Computed values

[r2SCAN+rVV10] amino-functionalized (001) facet of monoclinic-phase HfO2, carrying 3.8 NH2 bridges and 3.8 OH bridges per nm², C atom (bonded to 3 H and N; one of 8 alike) of intact adsorbed Hf(NMe2)4, 0.95 nm⁻² coverage (remark: the surface is metastable, as it has a lower form; at best metastable, as a reacted form is lower): shortest C-H bond distance = 1.09 angstrom, longest C–H bond length = 1.10 angstrom, C-N bond distance = 1.46 angstrom, z coordinate relative to the highest non-hydrogen atom of the slab without adsorbate = 2.4 angstrom
[r2SCAN+rVV10] clean Ir(111) surface, C atom (bonded to 3 H and N; one of 4 alike) of intact adsorbed Hf(NEtMe)4, 0.63 nm⁻² coverage: shortest C-H bond distance = 1.09 angstrom, longest C–H bond length = 1.10 angstrom, C-N bond distance = 1.47 angstrom, z coordinate relative to the highest non-hydrogen atom of the slab without adsorbate = 2.8 angstrom
[r2SCAN+rVV10] clean Cu2O(111), C atom (bonded to 3 H and N; one of 4 alike) of intact adsorbed SiMe2(NMe2)2, 0.81 nm⁻² coverage (remark: another termination may be more stable; the surface is metastable, as it has a lower form): shortest C-H bond distance = 1.09 angstrom, longest C–H bond length = 1.10 angstrom, C-N bond distance = 1.46 angstrom, z coordinate relative to the highest non-hydrogen atom of the slab without adsorbate = 2.1 angstrom
[r2SCAN+rVV10] clean Pd(111) surface, C atom (bonded to 3 H and C) of intact adsorbed EtSH, 0.95 nm⁻² coverage: shortest C-H bond distance = 1.09 angstrom, longest C–H bond length = 1.10 angstrom, bond length d(C-C) = 1.51 angstrom, z coordinate relative to the highest non-hydrogen atom of the slab without adsorbate = 3.4 angstrom
[r2SCAN+rVV10] bare Ge(100) in the p(2×2) buckled-dimer reconstruction, C atom (in C8H24N4Ta; bonded to 3 H and N; one of 8 alike) of reacted Ta(NMe2)5 (split into C8H24N4Ta (on Ge) and C2H6N (on Ge)), 0.78 nm⁻² coverage (remark: other products may be lower): shortest C-H bond distance = 1.09 angstrom, longest C–H bond length = 1.10 angstrom, C-N bond distance = 1.45 angstrom, z coordinate relative to the highest non-hydrogen atom of the slab without adsorbate = 5.4 angstrom
[r2SCAN+rVV10] hydroxylated (0001) surface of α-Al2O3 with a bridging OH density of 15.3 nm⁻², C atom (in C4H10AlO3; bonded to 2 H, O and C) of the adsorbed product of the step O-AlEt2* + O3 → O-AlEt(CH2CH2-OOOH)* (earlier: AlEt3 monomer binds at O-H and loses Et as C2H6), 0.73 nm⁻² coverage (remark: the product may have lower forms): shortest C-H bond distance = 1.09 angstrom, longest C–H bond length = 1.10 angstrom, C-O bond distance = 1.47 angstrom, bond length d(C-C) = 1.51 angstrom, z coordinate relative to the highest non-hydrogen atom of the slab without adsorbate = 3.0 angstrom
[r2SCAN+rVV10] (0001)-oriented AlN with three-quarters of a monolayer of fluorine atoms, referenced to the topmost aluminum layer, C atom (bonded to 3 H, and to Al of the surface) of intact adsorbed InMe3, 1.00 nm⁻² coverage (remark: the slab has an unscreened polarization field; partly dissociated, with a bond stretched by over 18%; at best metastable, as a reacted form is lower; a bond of the surface opens): shortest C-H bond distance = 1.09 angstrom, longest C–H bond length = 1.10 angstrom, C–Al(surf) bond length = 2.00 angstrom, z coordinate relative to the highest non-hydrogen atom of the slab without adsorbate = 0.3 angstrom
[r2SCAN+rVV10] α-quartz SiO2(10-10) (vicinal silanol density 7.6 nm⁻²), C atom (bonded to 3 H and Ga; one of 3 alike) of intact adsorbed GaMe3, 0.76 nm⁻² coverage: shortest C-H bond distance = 1.09 angstrom, longest C–H bond length = 1.10 angstrom, C-Ga bond distance = 1.98 angstrom, z coordinate relative to the highest non-hydrogen atom of the slab without adsorbate = 1.9 angstrom
[r2SCAN+rVV10] bare GaAs(110), C atom (bonded to 3 H and C; one of 3 alike) of intact adsorbed GaEt3, coverage 0.74 per nm² (remark: at best metastable, as a reacted form is lower): shortest C-H bond distance = 1.09 angstrom, longest C–H bond length = 1.10 angstrom, bond length d(C-C) = 1.53 angstrom, z coordinate relative to the highest non-hydrogen atom of the slab without adsorbate = 2.0 angstrom
[r2SCAN+rVV10] amorphous Ta2O5 with 4.7 OH per nm², C atom (in C6H17HfN2O; bonded to 3 H and N; one of 2 alike) of the adsorbed product of the step O-Hf(NEtMe)3* + H2O → O-Hf(NEtMe)2(OH)* + HNEtMe (earlier: Hf(NEtMe)4 binds at O-H and loses NEtMe as HNEtMe), coverage 0.79 per nm² (remark: one small patch, and a learned potential made the glass; the surface is metastable, as it has a lower form; the product may have lower forms): shortest C-H bond distance = 1.09 angstrom, longest C–H bond length = 1.10 angstrom, C-N bond distance = 1.45 angstrom, z coordinate relative to the highest non-hydrogen atom of the slab without adsorbate = 1.6 angstrom
[r2SCAN+rVV10] bare GaN(10-10), C atom (bonded to 3 H and C; one of 2 alike) of intact adsorbed acetylacetone (enol), coverage 1.01 per nm² (remark: at best metastable, as a reacted form is lower): shortest C-H bond distance = 1.09 angstrom, longest C–H bond length = 1.10 angstrom, bond length d(C-C) = 1.52 angstrom, z coordinate relative to the highest non-hydrogen atom of the slab without adsorbate = 2.3 angstrom
[r2SCAN+rVV10] clean MgO(100), C atom (bonded to 3 H and N; one of 8 alike) of intact adsorbed Sn(NMe2)4, 0.71 nm⁻² coverage: shortest C-H bond distance = 1.09 angstrom, longest C–H bond length = 1.10 angstrom, C-N bond distance = 1.46 angstrom, z coordinate relative to the highest non-hydrogen atom of the slab without adsorbate = 3.2 angstrom
[r2SCAN+rVV10] clean Pt(111) surface, C atom (in C2H5; bonded to 3 H and C; one of 2 alike) of reacted GaEt3 (split into C2H5Ga (on Pt) and 2 × C2H5 (on Pt)), 0.94 nm⁻² coverage (remark: other products may be lower): shortest C-H bond distance = 1.09 angstrom, longest C–H bond length = 1.10 angstrom, bond length d(C-C) = 1.51 angstrom, z coordinate relative to the highest non-hydrogen atom of the slab without adsorbate = 2.9 angstrom
[r2SCAN+rVV10] hydroxylated m-ZrO2(-111) at a bridging OH coverage of 4.5 nm⁻², C atom (in CH3AlCl; bonded to 3 H and Al) of the adsorbed product of the step O-H* + AlMe2Cl → O-AlMeCl* + CH4, 0.75 nm⁻² coverage (remark: the product may have lower forms): shortest C-H bond distance = 1.09 angstrom, longest C–H bond length = 1.10 angstrom, C-Al bond distance = 1.95 angstrom, z coordinate relative to the highest non-hydrogen atom of the slab without adsorbate = 1.7 angstrom
[r2SCAN+rVV10] surface-hydroxylated anatase TiO2(001) (4.7 OH_t/nm²), C atom (in C6H16N2Ti; bonded to 2 H, N and C; one of 2 alike) of the adsorbed product of the step O-H* + O-Ti(NEtMe)3* → (O)2Ti(NEtMe)2* + HNEtMe (earlier: Ti(NEtMe)4 binds at O-H and loses NEtMe as HNEtMe), 0.78 nm⁻² coverage (remark: the real surface's full reconstruction is left out; the product may have lower forms): shortest C-H bond distance = 1.09 angstrom, longest C–H bond length = 1.10 angstrom, C-N bond distance = 1.45 angstrom, bond length d(C-C) = 1.53 angstrom, z coordinate relative to the highest non-hydrogen atom of the slab without adsorbate = 3.9 angstrom
[r2SCAN+rVV10] bare β-Ga2O3 (010) surface, C atom (in C4H10Ga; bonded to 2 H, C and Ga; C-C 1.53 Å, C-Ga 1.98 Å) of reacted GaEt3 (split into C4H10Ga (on O) and C2H5 (on Ga)), 0.73 nm⁻² coverage (remark: the surface is metastable, as it has a lower form; other products may be lower): shortest C-H bond distance = 1.10 angstrom, longest C–H bond length = 1.11 angstrom, z coordinate relative to the highest non-hydrogen atom of the slab without adsorbate = 1.8 angstrom